Calculated properties

At the r²SCAN+rVV10, harmonic level, KAcPo2 in P-3m1 (element: K) shows a frequency of the lowest-lying optic mode at the Brillouin-zone centre from r2SCAN with van der Waals interactions (negative when imaginary) of 63 cm^-1, a highest Γ-point phonon frequency without LO-TO splitting (r2SCAN) of 134 cm^-1, a r2SCAN frequency of the softest cell-doubling mode (imaginary shown as negative) of 19 cm^-1, a max. imag. phonon freq. (r2SCAN, listed as negative, 0 if none) of 0 cm^-1, a highest phonon frequency calculated with r2SCAN of 145 cm^-1 and an average phonon frequency (r2SCAN) of 75 cm^-1.

At the r²SCAN+rVV10, harmonic level, TlAcTe2 in R3m (element: Tl) shows a frequency of the lowest-lying optic mode at the Brillouin-zone centre from r2SCAN with van der Waals interactions (negative when imaginary) of 39 cm^-1, a highest Γ-point phonon frequency without LO-TO splitting (r2SCAN) of 113 cm^-1, a r2SCAN frequency of the softest cell-doubling mode (imaginary shown as negative) of 22 cm^-1, a max. imag. phonon freq. (r2SCAN, listed as negative, 0 if none) of 0 cm^-1, a highest phonon frequency calculated with r2SCAN of 139 cm^-1 and an average phonon frequency (r2SCAN) of 71 cm^-1.